Calculations on an individual P atom on an uncovered NiAl(110) substrate with r2SCAN+rVV10 yield a nearest-neighbor Ni distance at the lowest-energy site of 2.21 Å, a Δz from the clean surface's topmost atom, at the most stable binding site of 1.36 Å, a Bader charge at the lowest-energy site of -1.14 e and a magnitude of the adatom's Hirshfeld magnetic moment (spin only) at the lowest-energy site of 0.00 μ_B.

Calculations on a Ge atom (bonded to 1 Si at 2.40 Å and 2 Ge at 2.46 to 2.51 Å; 3.5 Å from the defect's centre; 3.2 Å into the Si0.5Ge0.5 from the interface) at a Ge vacancy (charge -2; 0.7 Å into the Si0.5Ge0.5 from the interface) in a stack of pseudomorphic Si₀.₅Ge₀.₅/Si(001) with PBEsol ΔSCF on HSE06 geometries (remark: atoms' shifts narrowly missed their lab check; one small model of the interface) yield a ΔBE(Ge 2p) vs. the interior average of defect-free Si₀.₅Ge₀.₅ of -0.80 eV, an initial-state component of the Ge 2p binding-energy shift, referenced to the average peak position inside the pristine Si₀.₅Ge₀.₅ of -0.67 eV and a final-state shift ΔE_fin(Ge 2p) relative to the defect-free Si₀.₅Ge₀.₅ interior mean of -0.13 eV.

With rev-vdW-DF2, we obtain for SiH₃ on Me-amd-precovered Ru(101̄5) (2.4 Me-amd/nm²) (1.69 nm² cell, Me-amd: N,N'-dimethylacetamidinate) (remark: an adsorbed state may be short-lived) a shortest Si-Ru distance (adsorbate Si, surface Ru) of 2.41 Å, a shortest H-Ru distance (adsorbate H, surface Ru) of 1.68 Å and a longest silicon-hydrogen bond length in the adsorbate of 1.87 Å.

Calculations on the gas-phase ion-pair formation e⁻ + TaCl3(NMe2) → TaCl3⁻ + NMe2⁺ (rearranged) + e⁻ with ωB97M-V//ωB97X-D3(BJ) (remark: not checked against measurements; a ground state's spin is unsure) yield a minimum energy thermochemically required for the reaction at 0 K of 8.18 eV.